According to DFT (PBEsol), MgZn2O3 (I-4m2) (-1.2% biaxial strain in the (001) plane) has a (001) out-of-plane strain of 1.847 %.
According to PBE+U, trigonal Li6Ti2CrF18 (P-3m1, trigonal) has a lattice parameter along the a axis of 8.711 Å and a unit cell dimension c of 4.545 Å.
According to Stillinger-Weber (force field), trigonal HgZnS2 (P3m1, trigonal) (-2% biaxial strain in the (0001) plane) has a volume of 21.9 Å³/atom.
According to DFT (PBE), an isolated sheet of PbO (+2.4% uniaxial strain in its plane, at right angles to a shortest lattice vector, other dimensions held) has an effective mass of electrons of 0.44 m0.